Calculated properties

We ran PBEsol on HSE06 geometries on the Ag_i defect in alpha-Al2O3 (charge 0, spin 1/2, about C3 symmetry, nucleus: Ag with 2 Al at 2.17 to 2.41 Å and 6 O at 2.22 to 2.27 Å, part of the defect, 2.17 Å from the atom with the most spin) (remark: transition-metal guests' couplings missed their lab check; this charge is never the stable one) and found that its (A∥ − A_iso)/2 for ¹⁰⁷Ag is -14.7 MHz.

When the Ag_Mg defect in MgO (Fm-3m) (charge +1, spin 1, about Oh symmetry, nucleus: Ag with 6 O at 2.15 Å, part of the defect and with the most spin) is calculated with r2SCAN on HSE06 geometries (remark: transition-metal guests' couplings missed their lab check; the orbital term is left out, and may be large), the (A∥ − A_iso)/2 for ¹⁰⁷Ag is 0.00 MHz.